DFT results

Within PBEsol, quasi-harmonic to first order, cubic Lu₄NiGa₁₂ intermetallic in Im-3m is found to have an average linear thermal expansion coefficient from 300 to 1000 K calculated with PBEsol of 16.5 ppm/K, an αL (directional mean, 300 K, PBEsol) of 15.9 ppm/K, a mode-averaged Grüneisen parameter at room temperature calculated with the PBEsol functional of 1.79 and a (∂P/∂T)_V at room temperature from PBEsol of 4.18 MPa/K.
NaCl-type ErS was studied in PBEsol, quasi-harmonic to first order, where its average linear thermal expansion coefficient from 300 to 1000 K calculated with PBEsol equals 11.6 ppm/K, its αL (directional mean, 300 K, PBEsol) equals 10.8 ppm/K, its mode-averaged Grüneisen parameter at room temperature calculated with the PBEsol functional equals 1.82 and its (∂P/∂T)_V at room temperature from PBEsol equals 3.57 MPa/K.